First-principles data

Compound  Symmetry  Case  Functional  Remark  Surface energy [J/m²]
(001)-oriented CsMoO3 surface  P21/m  film thickness 14.2 Å  r²SCAN  -  0.10
Mg3Y4Bi  R-3m  (11-20) surface, 10.6 Å film  PET-OMAD-S (machine-learned potential)  -  0.84
(100)-oriented BiHf2SbTi2 surface  I4mm  film thickness 5.9 Å  PBEsol  doubtful: the cells may differ in a second way, such as a distortion that only some of them made, so their differences needn't come from the stated change  1.70
Al2PAs  Pmn21  (100) surface, 9.8 Å film  PBEsol  -  0.80